DFT results

When AgCu2AsTe4 (I-42m) (biaxial ε_∥ = -1.6%, (001) plane) is calculated with r2SCAN+D3(BJ), the density of states within about 0.2 eV of the Fermi level is 0.206 states/eV per atom, the energy relative to the unstrained cell is 2.667 meV/atom and the mean in-plane stress, positive in tension is -0.940 GPa. We ran HSE06 on Zn$_2$PtMg$_3$ (P4/mmm, #123) and found that its density of states within about 0.2 eV of the Fermi level is 0.221 states/eV per atom. When AlRb$_2$F$_6$ (P-3m1, #164) (same cell size and shape as K$_2$AlF$_6$) is calculated with LDA, the density of states within about 0.2 eV of the Fermi level is 1.531 states/eV per atom. We ran r2SCAN-L on hafnium nitride (HfN) (P6$_3$/mmc, #194) (same cell size and shape as NbN) and found that its density of states within about 0.2 eV of the Fermi level is 0.316 states/eV per atom and its mean Fermi velocity is 5.293 10⁵ m/s. When CuPt$_7$ (Fm-3m, #225) is calculated with r2SCAN, the density of states within about 0.2 eV of the Fermi level is 1.172 states/eV per atom. We ran AM05+SOC on Cu$_2$PtHf (P4/mmm, #123) and found that its density of states within about 0.2 eV of the Fermi level is 0.932 states/eV per atom. Measurements on unstrained Fe3Ga (Fm-3m) find an ordered moment of 2.18 μB (for Fe, 298 K, site D). We ran LDA on D019 Fe3Ga (P63/mmc) (+1.6% uniaxial strain along [0001]) and found that its density of states within about 0.2 eV of the Fermi level is 1.079 states/eV per atom, its spin polarisation near the Fermi level is 15.83 %, its largest spin moment on one atom is 1.771 μB, its energy relative to the unstrained cell is 2.592 meV/atom and its uniaxial stress, positive in tension is 5.008 GPa. We ran PBEsol on InMgCa (I4/mmm, #139) and found that its density of states within about 0.2 eV of the Fermi level is 0.676 states/eV per atom, its Drude plasma energy (mean over directions) is 4.747 eV, its Drude plasma energy (in the basal plane) is 5.244 eV, its Drude plasma energy (along c) is 3.548 eV, its resistivity times mean free path, ρλ (mean over directions) is 13.25 10⁻¹⁶ Ω m² and its resistivity times mean free path, ρλ (in the basal plane) is 11.05 10⁻¹⁶ Ω m². When Zn$_2$HfSb (I-4m2, #119) is calculated with OFR2, the density of states within about 0.2 eV of the Fermi level is 0.342 states/eV per atom and the mean Fermi velocity is 5.704 10⁵ m/s. We ran r2SCAN on B2 GaCo (Pm-3m, #221) ((111)-plane biaxial strain: +2%) and found that its density of states within about 0.2 eV of the Fermi level is 0.657 states/eV per atom, its mean Fermi velocity is 2.535 10⁵ m/s, its energy relative to the unstrained cell is 11.38 meV/atom and its mean in-plane stress, positive in tension is 7.616 GPa. When Al$_5$N$_2$P$_2$Sb (R3m, #160) (+2.25% [11-20] uniaxial strain) is calculated with r2SCAN+SOC, the density of states within about 0.2 eV of the Fermi level is 0.153 states/eV per atom. When ZrGa2Ge (I4/mmm) is calculated with rev-vdW-DF2, the density of states within about 0.2 eV of the Fermi level is 0.560 states/eV per atom and the mean Fermi velocity is 4.950 10⁵ m/s.